Simulation summary

N2H4* → NH2NH* + H* on Ru(10-15) precovered with 1.2 dmpd nm⁻², 1.69 nm² cell, dmpd: 2,4-dimethylpentadienyl by harmonic transition-state theory on RPBE//rev-vdW-DF2 (remark: any barrier to entering the layer is left out) -> log10 of the reactive sticking coefficient at 300 °C, neglecting site blocking by the layer -1.6
cubic diamond (carbon), Be–Mg complex (Be_C–Mg_C), lowest-energy structure taken separately for each charge by DD-r²SCAN -> relaxation volume ΔV_rel of the 0 charge state 10.4 Å3, formation energy sensitivity to equibiaxial tensile strain in the (001) plane for the defect with charge 0, ∂E_form/∂ε -544 meV/%, minimum ∂E_form/∂ε over orientations, uniaxial tension along [110] with lateral relaxation, charge state 0 -306 meV/%, strain derivative of the defect formation energy for uniaxial stress along [110] (tensile strain positive), charge state 0, maximum over defect orientations -232 meV/%
H interstitial near where Al2SiO5 meets the (0001) face of GaN, 3.9 Å into the GaN from interface 1, the Ga face, (0001), of GaN against Al2SiO5, bonded to 1 N at charge +1, bonded to 3 Ga at charge -1, Fermi level at the VBM of GaN, against H2 molecules by r2SCAN (remark: one site in one model; not checked against measurements) -> ΔHf (q = +1) -0.18 eV
wurtzite AlN [P63mc], Ga on Al's site next to Ti on Al's site, charge 0, spin 1/2, about C1 symmetry, nucleus: Ti with 4 N at 1.96 to 2.05 Å, part of the defect and with the most spin by PBEsol on HSE06 geometries (remark: not checked against measurements) -> ⁴⁷Ti quadrupolar coupling constant -30.7 MHz
a-Si2N2O (1.7 NH2 nm⁻², 3.4 OH nm⁻², 3.4 NH nm⁻²), etch step (*N)(*O)2Si(NH2) + HF(g) → (*N)(*O)SiF(NH2) + *OH (HF breaking the Si-O back bond), 1.18 nm² slab cell, reaction at the Si with starting bonds of 1.63 and 1.64 Å to O and 1.71 and 1.72 Å to N, of which the 1.63 Å one is cleaved by transition-state theory on HSE06-D3(BJ)//r²SCAN+rVV10 (remark: r2SCAN+rVV10 missed its lab check on barriers; its edge-sharing tetrahedra may be unusually reactive; one patch of a glass that a learned potential made; one site of one small amorphous model; the surface is metastable, as it has a lower form) -> log10(r/s⁻¹) for barrier crossing per vacant site from the gas at 1 Torr and 250 °C -0.1, log10(r/s⁻¹) for barrier crossing per vacant site from the gas at 1 Torr and 600 °C 0.9, log10 of the rate constant in s⁻¹ for reaction from the adsorbed state at 25 °C -6.1, log10 of the rate constant in s⁻¹ for reaction from the adsorbed state at 250 °C 2.2, log10 of the rate constant in s⁻¹ for reaction from the adsorbed state at 600 °C 6.6
the reactant complex of the gas-phase reaction HfCpCl3 + Si(OH)(OSiH3)3 → Hf(OH)Cl3 + Si(OSiH3)3(cyclo[CHCHCHCHCH]), singlet; second reactant: a molecular model of a lone silanol; surface modeled: silica by ωB97X-D3(BJ) -> d(Si–C) for the bond formed by the reaction 3.98 angstrom, bond order (Mayer) of the Si–C bond formed on going from reactants to products 0.00
bare (010) surface of β-Ga2O3, reaction TiCl4 → TiCl3* + Cl* (dissociative adsorption), in-plane supercell area 1.37 nm² by rev-vdW-DF2//r²SCAN+rVV10 (remark: not checked against measurements) -> reaction energy at the most stable site found, from separated reactants to product -3.88 eV
α-cristobalite SiO2(101) with 4.9 single silanols per nm², band of the symmetric N-C stretch of CH3 bonded to N (mixed with the rock of CH3 bonded to N; Si-N stretch of N bonded to two C and Si; the higher in wavenumber of 2 such; one mode per cell) at the reacting site after the step O-H* + SiMe2(NMe2)2 → O-SiMe(NMe2)2* + CH4, 1.6 nm² cell by PBEsol (remark: the product may have lower forms) -> d_avg of the bonds involved in the stretching mode 1.446 angstrom